Calculated properties

Within PBEsol on r2SCAN+rVV10 geometries, anatase TiO2 with 1 La for Ti and 1 P for Ti in 16 formula units (lowest arrangement found, stress-free, space group P1, the ideal anatase cell's axes a ≤ b) (remark: not checked against measurements) is found to have a mean Born effective charge of Ti along a of 6.59 e, a mean Born effective charge of Ti along b of 5.75 e, a mean Born effective charge of Ti along c of 5.23 e, a mean Born effective charge of La along a of 3.55 e, a mean Born effective charge of La along b of 4.99 e and a mean Born effective charge of La along c of 5.37 e.

Within ωB97X-D3(BJ), the saddle point for the gas-phase IrH₃F₃ + SiH₄ → IrH₄F₂ + SiH₃F ligand-exchange reaction (quartet path, step 1 of 2) is found to have a Ir-F distance (bond that the reaction breaks) of 2.23 Å, a Ir-F Mayer bond order (bond that the reaction breaks) of 0.17, a Si-H distance (bond that the reaction breaks) of 1.55 Å, a Si-H Mayer bond order (bond that the reaction breaks) of 0.75, a Ir-H distance (bond that the reaction forms) of 3.51 Å and a Ir-H Mayer bond order (bond that the reaction forms) of 0.00.

Within DFT-HSE06, a Si dangling bond (backed by three C) with P in place of the Si near the interface of nitrided SiO2 on the polar faces of 4H-SiC (0.7 Å into the 4H-SiC from interface 1, the Si face, (0001), of 4H-SiC against nitrided SiO2) (remark: one site in one model; not checked against measurements) is found to have a passivation reaction energy (negative if exothermic) exchanging atoms with black P and Si (Fermi level at mid-gap of 4H-SiC) of -0.26 eV.

Triangular Ti islands of 10 atoms on the (0001) surface of hexagonal Ti (P6₃/mmc, hexagonal) (unreconstructed, one layer high on the crystal's own sites, 6×6 cell, one bounded by A steps (square microfacets) and one by B steps (triangular microfacets)) was studied in DFT-PBEsol (remark: not checked against measurements; includes the corners and the periodic images), where its energy of the A-step island minus the B-step island's equals 192 meV and its energy of the A-step island minus the B-step island's (per atomic spacing of perimeter) equals 14.3 meV.

Si₃Ge:N (P-4m2, [N] = 1.9×10²⁰ cm⁻³, 0.521% of Si sites) (ordered alloy, periodic array of neutral dopants, site beside 4 Si, at the undoped r2SCAN lattice, site symmetry m, no spin-orbit coupling) was studied in TASK on r2SCAN geometries (remark: not checked against measurements), where its band velocity relative to the undoped band's (corrected for the array's band folding, conduction band, at the level that one electron per dopant would reach) equals 0.92, its spectral weight kept by the unfolded band (conduction band, at the level that one electron per dopant would reach) equals 76 %, its share of the band on N (conduction band, at the level that one electron per dopant would reach) equals 1.6 % and its share of the band on the replaced atom before doping (conduction band, at the level that one electron per dopant would reach) equals 0.2 %.

the reaction Cu(C2H5)* → Cu* + C2H5* on Al/Cu-terminated η2-CuAl(001) (axes b < c < a) was studied in rev-vdW-DF2, where its Cu-C distance in the transition state (breaking bond) equals 3.34 Å, its magnitude of the transition state's imaginary frequency (rigid slab) equals 54 cm-1, its net Bader charge on the adsorbate in the transition state equals -1.26 e and its zero-point correction to the forward barrier equals 0.00 eV.

Within DFT-r2SCAN, a Ga atom (bonded to 5 O; to 6 O without the defect; 2.10 Å from the defect) at an O vacancy (charge 0; the missing O was bonded to 2 In and 2 Ga; nearest metals In at 1.8 Å, Ga at 2.1 Å, Ga at 2.1 Å, In at 2.6 Å and Ga at 3.3 Å) in In-Ga-O in the amorphous phase (In:Ga at. ratio 1:2) (remark: not checked against measurements; a learned potential made the glass; with the core hole its sign may differ) is found to have an initial-state Ga 1s binding-energy shift (relative to its element's mean in the defect-free film) of 0.22 eV and an initial-state Ga 1s binding-energy shift (relative to the same atom without the defect) of 0.50 eV.

Within HISS, the point defect Mo_Ga in beta-Ga₂O₃ (on the Ga site with 6 O neighbours at a mean 2.00 Å, net spin 2 μB at charge +1 and 3 μB at charge 0) is found to have a mass-weighted displacement ΔQ between the charge states (+1/0) of 1.47 amu^½ Å and a largest displacement of an atom between the charge states (+1/0) of 0.11 Å.

Within DFT-HSE06, the Cr adatom defect in free-standing monolayer phosphorene is found to have a most stable charge with Fermi level in mid gap of 1 e, a highest stable charge of 1 e and a lowest stable charge of 0.00 e.

Within DD-RSH-CAM, Co on Sr's site in cubic SrTiO3 (Pm-3m) (remark: a charge may not be stable; this method missed its lab check) is found to have a highest stable charge of 3 e.

The reaction Mg-O + NH3 → Mg-NH2 + H-O of one molecule with one Mg-O bond in MgSiO₃ with an amorphous structure (lowest found in a search over such bonds) was studied in PBE0-D3(BJ) on r2SCAN+rVV10 geometries (remark: barely checked against measurements; a learned potential made the glass; probably about 0.2 eV too low, to judge by coupled cluster on molecules; the search is unsure in glasses with a metal; the attacked bond doesn't fully break), where its transition-state energy (relative to the free gas and the empty glass) equals -0.02 eV.

An Al atom (bonded to 1 F at 1.74 Å, 4 O at 1.91 to 2.19 Å and 1 As at 2.66 Å; bonded to the added F; 1.2 Å into the amorphous Al2O3 from the interface) at an As dangling bond (backed by one Al, one Ga and one In) with added F (charge -1; spin moment 1 μB; 0.3 Å into the In0.5Ga0.5As from the interface) in a stack of Al2O3 on As-terminated In0.5Ga0.5As(001) was studied in DFT-HSE06 (remark: one small model of the interface; the alloy is an ordered stand-in; the passivant doesn't stay bonded at the defect; the defect has rebonded away from its first site), where its intrinsic-atomic-orbital (IAO) charge of Al (ground state) equals 1.17 e.